First-principles data

cubic GeTe2 (space group Pa-3, cubic); vdW-DF3-opt2; energy of formation: 0.01 eV/atom
orthorhombic GaCl2F (space group Cmc21, orthorhombic); r²SCAN+rVV10; volume: 26.6 Å³/atom
orthorhombic SrCoO2F (space group Imm2, orthorhombic); r²SCAN+U; volume: 12.7 Å³/atom
trigonal Cr2SnTe5 (space group P3, trigonal); r²SCAN+rVV10; volume: 28.4 Å³/atom
tetragonal FeNb15O11 (space group P4/mmm, tetragonal); r²SCAN; energy of formation: -1.74 eV/atom
CoBe3O (space group P-4m2), (203) surface, no spin; GGA-PBEsol (remark: perhaps lowered by a distortion); surface energy: 2.51 J/m2
Nb6Fe7Al16 (space group Fm-3m); r²SCAN; energy of formation: -0.31 eV/atom
CsRbAu2 (space group R-3m); HSE; calculated least direct gap: 2.56 eV; calculated band gap with spin-orbit coupling: 2.50 eV
orthorhombic SmCrS3 (space group Pnma, orthorhombic); r²SCAN (remark: 4f moments left out); largest atomic moment: 2.70 μB; magnetisation: 0.00 T; lead of parallel spins over the best other order: -21 meV per magnetic atom
orthorhombic Y5AsP3 (space group Cmcm, orthorhombic); HSE; volume: 24.1 Å³/atom
monoclinic Ag2TeO3 (space group P21/c, monoclinic); r²SCANh; net moment: 0.00 μB/atom
Li2SrNiCuN2 (space group Amm2); r²SCAN; energy of formation: -0.47 eV/atom
Ag3RuCl6 (space group Pna21); r²SCAN+rVV10; volume: 21.8 Å³/atom
monoclinic Bi2Mg8Te5(20-1) slab (space group C2, monoclinic); r²SCAN+rVV10; surface energy: 0.53 J/m2
rhombohedral ArSe2 (space group R-3, rhombohedral); r²SCAN+rVV10; density: 2.69 g/cm³; energy above competing phases: 109 meV/atom; cohesive energy: 1.73 eV/atom
monoclinic H6B8O15 (space group Pc, monoclinic); HSE; calculated least direct gap: 9.57 eV